Computed values

At the PBEsol level, a S dopant on a Te site (site 3 of 4) in Cd$_2$ZnSeTe$_2$ (P3m1) (1 of 16 replaced) shows a computed energy gap between occupied and unoccupied states of 0.157 eV.
According to PBEsol, PdPt5CoAl2 (Fmm2) has a total magnetic moment per atom of 0.2 μ_B/atom.
At the PBEsol level, a neutral vacancy on the F sublattice (site 3 of 6) in a sheet of ZnBi$_2$F$_{12}$ (30 atoms per supercell) shows a thickness between the outermost atoms of 8.122 Å, a mean outward relaxation of the nearest neighbours around the defect of 0.679 Å and a largest atomic shift in the host crystal of 2.281 Å.
According to HSE06, TiNb$_2$WCo$_2$ (I4mm) (remark: doubtful: it includes the strain energy of another functional's geometry) has a ΔE$_f$ of 0.1 eV per atom.
At the TASK level, a neutral Al interstitial in LaFeAl11 (P-1) (26-atom cell) shows a density of states N(E) averaged over approximately E$_F$ ± 0.4 eV of 0.393 states/eV per atom.
According to vdW-DF2, Pd$_5$Ni(10$\bar{1}$0) surface (R32) (film thickness 4.0 Å) has a density of states N(E) averaged over approximately E$_F$ ± 0.2 eV of 1.597 states/eV per atom, a DOS spin polarization near E$_F$ of -53.28 % and a highest spin magnetic moment among all atomic sites of 1.101 μB.
At the r2SCAN level, a neutral Sn vacancy in NiAlSn (F-43m) (24-atom cell) shows a mean outward relaxation of the nearest neighbours around the defect of 0.033 Å and a largest atomic shift in the host crystal of 0.062 Å.
At the HSE12s level, a H dopant on an O site (4-fold site) in ZrO$_2$ (zirconium oxide) (Pca2$_1$) (6.25% H doping) shows a computed largest energy gap near the Fermi level of 4.222 eV, a computed energy gap between occupied and unoccupied states of 0.731 eV, a net magnetic moment of the simulation cell (spin only) of 1 μB and a highest spin magnetic moment among all atomic sites of 0.190 μB. Experimentally, undoped ZrO2 (phase not stated) has a band gap of 5.8 eV (indirect).
According to r²SCAN+rVV10, BaCaMn$_2$O$_5$ (P4/mmm) (remark: not the ground state) has a density of states N(E) averaged over approximately E$_F$ ± 0.4 eV of 0.172 states/eV per atom, a DOS spin polarization near E$_F$ of 99.30 % and a highest spin magnetic moment among all atomic sites of 3.452 μB.
According to PBEsol+DMFT, CoAl$_5$ (I4/mcm) has a largest screened d-shell local moment in the paramagnetic phase of 0.035 μB and a max. d-shell μ$_{inst}$ of 1.320 μB.
According to r2SCAN, Nb$_2$PdS$_4$ (P$\bar{1}$) has an average volume per atom of 18 Å³ per atom.
At the r²SCAN+D3(BJ) level, Zn substituting for Bi in ScBiSb2Te6 (R3m) (1 in 4) shows a cell length a of 4.235 Å, a c-axis lattice parameter of 61.95 Å, an average distance from the impurity site to the 6 nearest atoms of 3.311 Å and a volume change per atom of -1.623 %.
At the PBEsol level, a Si dopant on an As site (site 1 of 2) in CaAsSe$_3$ (P1) (1 of 6 replaced) shows a net magnetic moment of the simulation cell (spin only) of 1 μB and a highest spin magnetic moment among all atomic sites of 0.199 μB.
At the HISS level, the (001) surface of InP (P42/mnm) (6.2 Å film) shows a CBM depth below vacuum of 4.3 eV. Experimentally, InP (cubic, F-43m) has an electron affinity of 4.4 eV.
At the PET-OMAD-S (machine-learned potential) level, Nb$_9$SeS$_8$ (R3m) (dopants on nearby sites) shows a pair binding energy (negative = bound) of -0.052 eV.
At the HSE06 level, a Ga dopant on an Al site (8-fold site) in Y$_3$Ru$_2$Al$_9$ (Immm) (1 of 18 replaced) shows a density of states N(E) averaged over approximately E$_F$ ± 0.4 eV of 0.309 states/eV per atom.
According to r2SCAN, a 2D form of Y$_2$GeCl$_2$ (R$\bar{3}$m) (thickness 1 layer) has a computed minimum direct energy gap of 0.834 eV.
According to LDA, a neutral vacancy on the S sublattice (next to 2 As) in a sheet of AsS$_2$ (30 atoms per supercell) (remark: doubtful) has a CBM depth below vacuum of 4.1 eV.
At the PBEsol level, a neutral vacancy on the Ti sublattice in Ba$_3$Ti$_2$SnO$_9$ (P$\bar{3}$m1) (30 atoms per supercell) (remark: doubtful: the cell isn't fully relaxed) shows a net magnetic moment of the simulation cell (spin only) of 3.999 μB and a highest spin magnetic moment among all atomic sites of 0.568 μB.
At the PBEsol level, KCuS(001) surface (Pnma) (film thickness 9.3 Å) shows an E$_{surf}$ of 0.4 J/m^2.
At the HSE06 level, the neutral Hf self-interstitial in La$_4$HfZrO$_{10}$ (Amm2) (48 atoms per supercell) shows a computed largest energy gap near the Fermi level of 3.804 eV and a computed energy gap between occupied and unoccupied states of 1.036 eV.
According to HISS, the (10-10) surface of Sc2Co3Si (P63/mmc) (8.6 Å film) has a computed VBM–CBM gap of 0.0 eV.
At the PET-OMat-S (machine-learned potential) level, neutral Ca on the Ir site in CaMg$_4$Ir (Pmma) (24-atom host supercell, chemical potentials taken from the elemental phases) shows a formation enthalpy of 2.9 eV.
At the PET-OMAD-S (machine-learned potential) level, Ga$_3$N$_2$P (Imm2) shows a ΔE$_f$ of -0.4 eV per atom.
According to PBEsol+U, the neutral H self-interstitial in ScAgH$_4$Cr$_2$O$_{10}$ (P$\bar{1}$) (36 atoms per supercell) (remark: doubtful: differences from other cells or methods may come from unequal k-meshes, smearings or other settings) has a highest spin magnetic moment among all atomic sites of 1.039 μB.
At the HISS level, Cu$_8$Sn(001) surface (I4/mmm) (film thickness 7.4 Å) (remark: doubtful: the k-mesh, or the interpolation on it, may be too coarse) shows a density of states N(E) averaged over approximately E$_F$ ± 0.2 eV of 0.139 states/eV per atom.
According to r2SCAN, an In dopant on a Ga site (9-fold site) in MnGa$_5$ (I4/mcm) (1 of 20 replaced) has a ΔE$_{sub}$ of 0.2 eV.
According to PBEsol+DMFT, a Mo dopant on a Ru site in RuCuAl (F$\bar{4}$3m) (6.25% Mo doping) has a largest screened d-shell local moment in the paramagnetic phase of 0.649 μB and a max. d-shell μ$_{inst}$ of 1.927 μB.
At the r²SCAN+rVV10 level, Ba$_2$Au$_4$In$_3$Sb (C222) shows a density of states N(E) averaged over approximately E$_F$ ± 0.4 eV of 0.504 states/eV per atom.
At the r2SCAN level, a neutral Ga vacancy (site 2 of 2) in CdGa2Se2Te2 (P1) (35-atom cell, from the pure elements) shows a formation enthalpy of 3.2 eV.
At the EAM (force field) level, Ti$_3$WNi$_2$ (P4/mmm) (remark: doubtful: it relaxed to a cell whose proportions differ from the given one's by over 8%) shows an average volume per atom of 15 Å³ per atom.
According to PBEsol, Sr substituting for Ba (12-fold site) in BaGe3 (I4/mmm) (1 in 8) has a density of states N(E) averaged over approximately E$_F$ ± 0.4 eV of 0.405 states/eV per atom.